Computed values

Q: What does r2SCAN with a full core hole give for an O atom (neighbours Ga at 1.86 Å (which has 4 O), Zn at 1.91 Å (4 O), In at 2.13 Å (3 O); 3.41 Å from the defect) at an O vacancy (charge 0; the missing O was bonded to 1 In, 1 Ga and 2 Zn; nearest metals In at 1.5 Å, Zn at 2.2 Å, Zn at 2.3 Å, Ga at 2.7 Å and Zn at 3.5 Å) in a-In–Ga–Zn–O with cation ratio In:Ga:Zn = 1:1:2 (1 eV broadening, energy scale calibrated to ZnO's measured peak) (remark: not checked against measurements; a learned potential made the glass)?
A: The cross section at the 1st of 4 maxima in the O K-edge NEXAFS spectrum is 1.06 Mb, the O K-edge XAS intensity at the top of peak 2 of 4 (as a cross section) is 1.05 Mb, the σ_abs at the 3rd of 4 O K-edge peaks is 0.43 Mb and the O K-edge NEXAFS peak height (absolute cross section, 4th of 4 peaks) is 0.41 Mb.

Task: estimate the r2SCAN with half a core hole result for an O atom (neighbours Ga at 1.91 Å (which has 4 O), Ga at 1.95 Å (4 O), Zn at 2.01 Å (4 O), In at 2.29 Å (5 O); 2.62 Å from the defect) at an O vacancy (charge 0; the missing O was bonded to 2 In, 1 Ga and 1 Zn; nearest metals In at 1.4 Å, Ga at 1.6 Å, In at 2.5 Å, Zn at 2.6 Å and Ga at 3.7 Å) in a-In–Ga–Zn–O with cation ratio In:Ga:Zn = 1:3:2 (1 eV broadening, energy scale calibrated to ZnO's measured peak) (remark: not checked against measurements; a learned potential made the glass).
Answer: cross section at the 1st of 2 maxima in the O K-edge NEXAFS spectrum 0.88 Mb and O K-edge XAS intensity at the top of peak 2 of 2 (as a cross section) 1.53 Mb

Q: What does r2SCAN with half a core hole give for an O atom (neighbours Ga at 1.85 Å (which has 4 O), In at 2.10 Å (5 O), In at 2.19 Å (6 O)) in a-In–Ga–Zn–O with cation ratio In:Ga:Zn = 3:1:1 (defect-free, quenched sample 2, 1 eV broadening, energy scale calibrated to ZnO's measured peak) (remark: not checked against measurements; a learned potential made the glass)?
A: The cross section at the 1st of 2 maxima in the O K-edge NEXAFS spectrum is 1.18 Mb and the O K-edge XAS intensity at the top of peak 2 of 2 (as a cross section) is 0.89 Mb.

Q: What does LAK with a full core hole on r2SCAN geometries give for an O atom (neighbours Zn at 1.94 Å (which has 4 O), In at 2.16 Å (6 O), In at 2.17 Å (6 O), In at 2.23 Å (6 O)) in a-In–Ga–Zn–O with cation ratio In:Ga:Zn = 5:1:3 (defect-free, quenched sample 4, 1 eV broadening, energy scale calibrated to ZnO's measured peak) (remark: not checked against measurements; a learned potential made the glass)?
A: The cross section at the 1st of 2 maxima in the O K-edge NEXAFS spectrum is 1.19 Mb and the O K-edge XAS intensity at the top of peak 2 of 2 (as a cross section) is 0.99 Mb.

Q: What does r2SCAN with half a core hole give for an O atom (of a hydroxyl; neighbours Zn at 2.05 Å (which has 4 O), Ga at 2.06 Å (5 O), In at 2.59 Å (6 O); H at 0.976 Å; 0.98 Å from the defect) at interstitial H (charge +1; as a hydroxyl; nearest metals Ga at 2.4 Å, Zn at 2.5 Å, Zn at 2.6 Å, In at 2.9 Å and Zn at 2.9 Å) in amorphous InGaZnO₄ quenched at 270 K/ps (1 eV broadening, energy scale calibrated to ZnO's measured peak) (remark: not checked against measurements; a learned potential made the glass; includes a lasting rearrangement of the glass)?
A: The cross section at the 1st of 3 maxima in the O K-edge NEXAFS spectrum is 0.94 Mb, the O K-edge XAS intensity at the top of peak 2 of 3 (as a cross section) is 1.26 Mb and the σ_abs at the 3rd of 3 O K-edge peaks is 0.71 Mb.

Q: What does r2SCAN with a full core hole give for the mean spectrum of 32 random O atoms in a-In–Ga–Zn–O with cation ratio In:Ga:Zn = 4:2:3 (defect-free, 1 eV broadening, energy scale calibrated to ZnO's measured peak) (remark: not checked against measurements; a learned potential made the glass)?
A: The σ_abs at the only O K-edge peak is 0.86 Mb.

Task: estimate the r2SCAN with half a core hole result for an O atom (of a hydroxyl; neighbours In at 2.15 Å (which has 6 O), In at 2.19 Å (6 O), In at 2.37 Å (5 O); H at 0.971 Å; 0.97 Å from the defect) at interstitial H (charge +1; as a hydroxyl; nearest metals In at 2.6 Å, In at 2.6 Å, In at 2.7 Å, In at 2.8 Å and Zn at 3.5 Å) in a-In–Ga–Zn–O with cation ratio In:Ga:Zn = 5:1:6 (1 eV broadening, energy scale calibrated to ZnO's measured peak) (remark: not checked against measurements; a learned potential made the glass; includes a lasting rearrangement of the glass).
Answer: cross section at the 1st of 2 maxima in the O K-edge NEXAFS spectrum 1.07 Mb and O K-edge XAS intensity at the top of peak 2 of 2 (as a cross section) 0.74 Mb

Q: What does LAK with a full core hole on r2SCAN geometries give for an O atom (neighbours Ga at 1.83 Å (which has 4 O), Ga at 1.87 Å (5 O), Ga at 2.19 Å (5 O)) in amorphous Ga2O3 (defect-free, quenched sample 3, 1 eV broadening, energy scale calibrated to ZnO's measured peak) (remark: not checked against measurements; a learned potential made the glass)?
A: The cross section at the 1st of 5 maxima in the O K-edge NEXAFS spectrum is 1.05 Mb, the O K-edge XAS intensity at the top of peak 2 of 5 (as a cross section) is 0.59 Mb, the σ_abs at the 3rd of 5 O K-edge peaks is 0.49 Mb, the O K-edge NEXAFS peak height (absolute cross section, 4th of 5 peaks) is 0.45 Mb and the O K-edge NEXAFS peak height (absolute cross section, 5th of 5 peaks) is 0.47 Mb.

Q: What does r2SCAN with a full core hole give for an O atom (neighbours Zn at 2.05 Å (which has 4 O), In at 2.06 Å (5 O), In at 2.12 Å (6 O), In at 2.16 Å (6 O)) in a-In–Ga–Zn–O with cation ratio In:Ga:Zn = 1:1:4 (defect-free, quenched sample 4, 1 eV broadening, energy scale calibrated to ZnO's measured peak) (remark: not checked against measurements; a learned potential made the glass)?
A: The cross section at the 1st of 3 maxima in the O K-edge NEXAFS spectrum is 0.98 Mb, the O K-edge XAS intensity at the top of peak 2 of 3 (as a cross section) is 0.81 Mb and the σ_abs at the 3rd of 3 O K-edge peaks is 0.49 Mb.

Q: What does r2SCAN with a full core hole give for the mean spectrum of 8 random O atoms in amorphous In-Zn-O with In:Zn = 1:1 (defect-free, quenched sample 2, 1 eV broadening, energy scale calibrated to ZnO's measured peak) (remark: not checked against measurements; a learned potential made the glass)?
A: The cross section at the 1st of 2 maxima in the O K-edge NEXAFS spectrum is 0.87 Mb and the O K-edge XAS intensity at the top of peak 2 of 2 (as a cross section) is 0.79 Mb.

Task: estimate the r2SCAN with a full core hole result for an O atom (neighbours Ga at 1.85 Å (which has 4 O), Zn at 1.90 Å (4 O), Ga at 1.90 Å (4 O)) in a-In–Ga–Zn–O with cation ratio In:Ga:Zn = 1:3:6 (defect-free, quenched sample 4, 1 eV broadening, energy scale calibrated to ZnO's measured peak) (remark: not checked against measurements; a learned potential made the glass).
Answer: cross section at the 1st of 2 maxima in the O K-edge NEXAFS spectrum 1.00 Mb and O K-edge XAS intensity at the top of peak 2 of 2 (as a cross section) 1.11 Mb

Task: estimate the r2SCAN with half a core hole result for an O atom (neighbours Ga at 1.91 Å (which has 4 O), In at 2.18 Å (5 O), In at 2.29 Å (6 O), In at 2.36 Å (6 O); 3.76 Å from the defect) at an O vacancy (charge +2; the missing O was bonded to 2 In and 2 Ga; nearest metals In at 2.2 Å, Ga at 2.4 Å, In at 2.5 Å, Ga at 2.6 Å and Ga at 3.4 Å) in amorphous In-Ga-O with In:Ga = 3:1 (1 eV broadening, energy scale calibrated to ZnO's measured peak) (remark: not checked against measurements; a learned potential made the glass; includes a lasting rearrangement of the glass).
Answer: cross section at the 1st of 3 maxima in the O K-edge NEXAFS spectrum 1.45 Mb, O K-edge XAS intensity at the top of peak 2 of 3 (as a cross section) 1.06 Mb and σ_abs at the 3rd of 3 O K-edge peaks 0.67 Mb